Calculated properties

* Si: silicon with 2 O and 1 Si added, structure 8aa3a1: PBEsol relative energy (starting structure = 0) -0.43 eV